| crystal | symmetry | functional | result |
|---|---|---|---|
| trigonal K3Mg2CdF9 | P-3m1 | r²SCAN+SOC | r²SCAN bandgap including SOC 6.31 eV |
| Rb2YIO6 | R-3m | r²SCAN shifted to the HSE06 gap | photon energy hν at the 1 per micron onset of direct absorption 4.63 eV; calculated E_onset − E_g 0.68 eV; photon energy hν at the 10 per micron onset of direct absorption 4.99 eV; direct absorption coefficient at 589 nm 0.00 per μm; ideal solar cell efficiency η (thickness L = 0.5 μm, direct absorption) 0.0 % |
| trigonal CdScPuO6 | P-31c | r²SCAN | Pu-site μ_spin magnitude (incl. SOC) 1.06 μ_B; net spin moment μ_S from a spin-orbit calculation 0.95 μB per formula unit |
| monoclinic NiPdAlF6 | C2/c | r²SCAN+U | minimum aluminum–fluorine bond distance d_min 1.79 Å; minimum nickel–fluorine bond distance d_min 1.98 Å; minimum palladium–fluorine bond distance d_min 2.28 Å |